Calculated properties

Formula  Space group  Functional  Refractive index at 589 nm for light polarized at 9° to a  n_b(589 nm)  Principal refractive index at 589 nm (axis nearly normal to the ab plane)
Mo2TmO7F  P2/c, no. 13  r²SCAN shifted to the HSE06 gap  2.09  2.10  2.12